Computed values

compound  space group  case  method  remark  result
BiZr2Y2Sb  Cmcm, No. 63  -  MVS  -  near-Fermi-level density of states (DOS, window half-width ≈ 0.4 eV) 0.877 states/eV per atom
MoSb2  Pnnm, No. 58  -  DFT-PBEsol  -  near-Fermi-level density of states (DOS, window half-width ≈ 0.4 eV) 0.861 states/eV per atom
In5AsAlP7  R3m, No. 160  -1% equibiaxial strain in (0001)  DFT-r2SCAN  -  near-Fermi-level density of states (DOS, window half-width ≈ 0.4 eV) 0.159 states/eV per atom; ΔE vs. the undeformed cell 2.507 meV per atom; average in-plane stress (tensile positive) -1.599 GPa
GaAlPd5Ca  Fmm2, No. 42  -  MS2  -  near-Fermi-level density of states (DOS, window half-width ≈ 0.4 eV) 0.339 states/eV per atom
NbPt  Pnma  on the lattice of NbCo  HISS  -  near-Fermi-level density of states (DOS, window half-width ≈ 0.4 eV) 0.411 states/eV per atom
Pt3Ti2S6Se4  P3m1, No. 156  -  r²SCAN+D3(BJ)  -  near-Fermi-level density of states (DOS, window half-width ≈ 0.4 eV) 0.226 states/eV per atom
Ru4OsCrNb6  Immm, No. 71  -  DFT-r2SCAN  -  near-Fermi-level density of states (DOS, window half-width ≈ 0.4 eV) 0.897 states/eV per atom
Sn3Ga2Cd2  P-1, No. 2  -  HSE12  -  near-Fermi-level density of states (DOS, window half-width ≈ 0.4 eV) 0.358 states/eV per atom
Zn2Mg4STe5  P3m1, No. 156  -  DFT-r2SCAN  -  near-Fermi-level density of states (DOS, window half-width ≈ 0.4 eV) 0.116 states/eV per atom
Ir2RbCs3Cl2Br10  Pmm2, No. 25  at p = 2 GPa  DFT (LDA)  -  near-Fermi-level density of states (DOS, window half-width ≈ 0.4 eV) 0.787 states/eV per atom
Co8AgNiPt2  P2/m, No. 10  -  DFT-HSE06  -  near-Fermi-level density of states (DOS, window half-width ≈ 0.4 eV) 0.270 states/eV per atom; spin polarization around the Fermi energy -41.05 %; maximum atom-resolved spin moment 2.287 Bohr magnetons
Sn4S2OSe3Te2  Pm, No. 6  -  r²SCAN+rVV10  -  near-Fermi-level density of states (DOS, window half-width ≈ 0.4 eV) 0.213 states/eV per atom
Rh8HfCd3  P3m1, No. 156  in the Mg3HfRh8 lattice  DFT-PBEsol  -  near-Fermi-level density of states (DOS, window half-width ≈ 0.4 eV) 0.752 states/eV per atom
RhIrMn3Se8  Cm, No. 8  -  DFT-r2SCAN  not the ground state  near-Fermi-level density of states (DOS, window half-width ≈ 0.4 eV) 0.261 states/eV per atom; spin polarization around the Fermi energy 56.53 %; maximum atom-resolved spin moment 4.305 Bohr magnetons
SrMg2Ir4Si4  I-42m  -3% uniaxial strain along [100]  DFT-r2SCAN  -  near-Fermi-level density of states (DOS, window half-width ≈ 0.4 eV) 0.368 states/eV per atom; ΔE vs. the undeformed cell 9.525 meV per atom; uniaxial stress σ (positive in tension) -5.723 GPa
Pt9Pd3Sc2Mg2  I4/mmm, No. 139  -  HISS  -  near-Fermi-level density of states (DOS, window half-width ≈ 0.4 eV) 0.614 states/eV per atom